First-principles data

ordered Co3As0.5P0.5 [C2], -1.5% biaxial strain in (010), no Poisson relaxation | PBEsol | theoretical band gap Eg 0.0 eV
Na3YBr6 [Fm-3m] | WC | theoretical band gap Eg 3.2 eV
Sn2GeSiO8 [Cmmm], -1% biaxial strain in the (010) plane | PBE0@PBE | theoretical band gap Eg 4.3 eV
ordered Hg0.5Mg0.5Se [P3m1], P3m1 configuration, 38% heteroatomic pairs | RPBE | theoretical band gap Eg 0.2 eV
WTeSe, sheet, +2.25% biaxial strain in its plane | HSE03 | theoretical band gap Eg 1.5 eV
WS2, 2D slab, uniaxially strained in-plane by +2%, normal to a shortest lattice vector | HSE06@PBE | theoretical band gap Eg 2.4 eV
Li2Fe2PAs [P4mm], +1% biaxial strain in the (110) plane | r2SCAN | theoretical band gap Eg 0.0 eV
ordered Cd0.5Zn0.5S [P-4m2] | HSE06 | theoretical band gap Eg 2.5 eV